- hydroxylated α-cristobalite SiO2(101) (4.9 OH/nm², single silanols), etch step (*CH2)SiF(CH3)2 + HF(g) + NH3(g) → *CH3 + NH3(g) + SiF2(CH3)2(g) (HF breaking the last Si-C back bond, with NH3 as the proton's relay), cell area 1.63 nm²: r2SCAN+rVV10 (remark: a proton is already shared or passed in the adsorbed state) zero-point correction to the co-adsorption energy of both molecules before reaction 0.20 eV